Simulation summary

| formula | symmetry | method | remark | bulk modulus [GPa] |
|---|---|---|---|---|
| BiSbSSe₂ | No. 6 | rVV10 | - | 38 |
| orthorhombic indium(II) sulfide | No. 58 | GGA-PBEsol | - | 33 |
| Cr3Ni12Zn | P4/mmm | MACE-MPA-0 (machine-learned potential) | - | 193 |
| Ti₄Pt₃NiGe₄ | No. 115 | GGA-PBEsol | - | 165 |
| KIrF6 | R-3m | GGA-PBEsol | - | 17 |
| ZnSiSbAs | No. 24 | PBEsol+U | - | 64 |
| Sr₂CoPtO₆ | No. 87 | GGA-PBEsol | - | 146 |
| Ni2AuSn | I4/mmm | PET-OMat-S (machine-learned potential) | - | 145 |
| YNbIr₂Sb₂ | No. 31 | PET-MAD-S 1.6+D3(BJ) (machine-learned potential) | - | 130 |
| Rb₂TeO₂F₄ | No. 87 | GGA-PBEsol | - | 13 |
| Rh₂PtIn | No. 139 | PET-OMAD-S (machine-learned potential) | - | 232 |
| Ca₃WN₃ | No. 176 | PET-MAD-S 1.6 (machine-learned potential) | - | 61 |
| Sc2TiZn6 | P6/mmm | GGA-PBEsol | - | 96 |
| SrNi₂Sb₂ | No. 129 | PET-OMat-S (machine-learned potential) | - | 76 |
| Ta₄FePt | No. 124 | EAM (force field) | - | 161 |
| NiPd₂Zn₃ | No. 123 | SevenNet-0 (machine-learned potential) | doubtful: it relaxed to a cell whose proportions differ from the given one's by over 8% | 135 |